We ran r²SCAN+rVV10 on orthorhombic SrAgCl4 (Pmmn) and found that its mean Bader basin volume V_Bader of Ag is 19.2 Å³, its mean Bader basin volume V_Bader of Sr is 18.5 Å³ and its mean Bader basin volume V_Bader of Cl is 29.1 Å³.
When monoclinic SbO2H5Cl6 (C2/c) is calculated with r²SCAN+rVV10, the elastic constant C44 is 5.4 GPa, the elastic constant C55 is 5.7 GPa, the elastic constant C66 is 8.8 GPa, the elastic constant C15 is 1.4 GPa, the elastic constant C25 is -2.8 GPa and the elastic constant C35 is 1.9 GPa.
When triclinic K2In2B2P4O16(OH)2 (P-1) is calculated with DFT-r2SCAN, the volume is 12.0 A^3/atom.
When monoclinic Cu3(TeO3)2F2 (C2/m) is calculated with r²SCAN+U+rVV10, the magnitude of the Cu spin magnetic moment with spin-orbit coupling is 0.72 Bohr magnetons.
We ran r²SCAN+rVV10 on YScAsTe (R3m) and found that its reflectance at 450 nm is 34 %, its reflectance at 550 nm is 32 %, its reflectance at 633 nm is 34 % and its reflectance at 650 nm is 33 %.
When orthorhombic CaAu2In4 (Cmmm) is calculated with DFT-r2SCAN, the CIELAB lightness is 91, the a* is 0.00, the CIELAB b* is -1 and the chroma (C*ab) is 1.
We ran DFT-r2SCAN on tetragonal Sr2Rh3PdSn4 (P-4m2) and found that its N_4d(EF) of Sr in states/(eV·Sr atom) is 0.52, its N_4d(EF) of Rh in states/(eV·Rh atom) is 0.78, its N_4d(EF) of Pd in states/(eV·Pd atom) is 0.34, its N_5s(EF) of Sn in states/(eV·Sn atom) is 0.067 and its N_5p(EF) of Sn in states/(eV·Sn atom) is 0.55.
When orthorhombic SrAu5Si2 (Immm) is calculated with DFT-r2SCAN, the Im ε_inter at ħω = 3 eV is 9.3 and the Im ε_inter at ħω = 5 eV is 6.0.
We ran r²SCAN+U on tetragonal InCrCl2F (P4/mmm) and found that its magnetic moment per atom is 0.00 μ_B/atom.
When C8H13CdCl2N5O4 (P-1) is calculated with r²SCAN+rVV10, the CB effective mass mn* within the layers is 9.4 m₀, the density-of-states mass of conduction electrons is 8.2 m₀, the electron effective density of states (Nc) at 300 K is 5.9e+20 cm⁻³, the energy separation to the next conduction band is 0.04 eV, the valence-band hole effective mass is 29 m₀ and the in-plane mh* is 25 m₀.
When tetragonal La5Sc4 (I4/mmm) is calculated with DFT-r2SCAN, the bare plasma frequency ωpl is 2.78 eV, the Fermi velocity vF (rms) is 2.61 ×10⁵ m/s, the λ × ρ0 is 18.0 ×10⁻¹⁶ Ω m², the minimum plasma frequency is 2.49 eV, the maximum plasma energy ħω_p is 3.30 eV and the ρλ along the most favorable axis is 13.4 ×10⁻¹⁶ Ω m².
We ran r²SCAN+U+rVV10 on triclinic KSn2VBr8 (P-1) and found that its average Bader charge of K is 0.87 e, its average Bader charge of Sn is 1.20 e, its average Bader charge of V is 1.62 e and its average Bader charge of Br is -0.61 e.